The (001) surface of LaSbTe (#129) was studied in r²SCAN+D4, where its work function equals 5.42 eV.
Within r²SCAN, the (130) surface of CaPtIn2 (#63) is found to have a work function of 3.76 eV.
Within PBEsol, the (0001) surface of Y2Pd6B (#166) is found to have a work function of 4.39 eV.
Within r²SCAN, the (101) surface of Ti2Si (#71) is found to have a work function of 4.36 eV.
The (190) surface of Sc4AlN3 (#63) was studied in r²SCAN, where its work function equals 2.90 eV.
Within r²SCAN, the (001) surface of Ta2Mo16H3Te24 (#2) is found to have a work function of 4.97 eV.
Within r²SCAN, the (112) surface of Pb4LaTe5 (#139) is found to have a work function of 3.16 eV.
Within r²SCAN+rVV10, the (0001) surface of Pt2Be (#164) is found to have a work function of 4.92 eV.